Calculated properties

- SrBiO$_{3}$ (strontium bismuth oxide) (R3), neutral strontium-site vacancy (site 1 of 2), 30-atom simulation cell, with respect to the elemental phases: optB88-vdW (remark: doubtful: it includes the strain energy of another functional's geometry) energy of formation 8.28 eV
- intermetallic MgFeRhPt (F$\bar{4}$3m), neutral magnesium-site vacancy, 32-atom simulation cell, with respect to the elemental phases: MACE-MPA-0 (machine-learned potential) energy of formation 2.18 eV
- AsGaS2Y4 (P2/m), neutral Ga antisite on the S site (GaS) (site 1 of 2), 32-atom cell, from the pure elements: PET-OMat-S (machine-learned potential) energy of formation 3.48 eV
- ScPd$_{5}$Te (scandium palladium telluride) (P4/mmm), neutral scandium-site vacancy, 28-atom simulation cell, with respect to the elemental phases: OFR2 energy of formation 4.19 eV
- cubic antiperovskite Ba$_{3}$SnN, neutral tin self-interstitial, 40-atom simulation cell, with respect to the elemental phases: PBEsol energy of formation -0.57 eV
- Cd5ZnSe6 (P3m1), neutral Zn-on-Se antisite (site 5 of 6), 36-atom cell, from the pure elements: HSE06 (remark: doubtful: it includes the strain energy of another functional's geometry) energy of formation 4.48 eV
- ordered Sn$_{0.25}$Si$_{0.75}$ (Cm), neutral tin-site vacancy, in the tin-rich limit, using a cell of 40 atoms: HSE06 (remark: doubtful: it includes the strain energy of another functional's geometry) energy of formation 2.64 eV
- In$_{5}$Ga$_{3}$As$_{3}$Sb$_{5}$ (Cm), neutral indium-site vacancy (site 4 of 5), 32-atom simulation cell, with respect to the elemental phases: PBEsol (remark: doubtful) energy of formation 1.83 eV
- CdIn$_{2}$GeN$_{4}$ (I$\bar{4}$2m), neutral germanium-site vacancy, 32-atom simulation cell, with respect to the elemental phases: r²SCAN energy of formation 8.75 eV
- ReAgF$_{6}$ (rhenium silver fluoride) (R$\bar{3}$), neutral silver self-interstitial, 32-atom simulation cell, with respect to the elemental phases: r²SCAN (remark: doubtful: it includes the strain energy of another functional's geometry) energy of formation 0.12 eV
- Ca$_{2}$RhN$_{2}$ (calcium rhodium nitride) (I4/mmm), neutral hydrogen in an interstitial position, 25-atom simulation cell, with respect to the elemental phases: r2SCAN+SOC energy of formation -0.31 eV
- NiAu3 (P4/mmm), neutral Au vacancy (13-fold site), 32-atom cell, Au-rich: PET-MAD-S 1.6 (machine-learned potential) energy of formation 1.21 eV
- intermetallic Fe$_{5}$Rh (P$\bar{3}$m1), neutral rhodium-site vacancy, in the iron-rich limit, using a cell of 36 atoms: MS0 (remark: doubtful: it includes the strain energy of another functional's geometry) energy of formation 2.08 eV
- intermetallic CaAuCu$_{4}$ (F$\bar{4}$3m), neutral nitrogen in an interstitial position, 24-atom simulation cell, with respect to the elemental phases: OFR2 (remark: doubtful: it includes the strain energy of another functional's geometry) energy of formation 0.90 eV
- intermetallic Ba$_{2}$AuCu (Amm2), neutral barium-site vacancy (6-fold site), 24-atom simulation cell, with respect to the elemental phases: r²SCAN energy of formation 1.62 eV
- intermetallic CrRh$_{6}$Ga (P4/mmm), neutral gallium-site vacancy, 32-atom simulation cell, with respect to the elemental phases: r²SCAN energy of formation 3.30 eV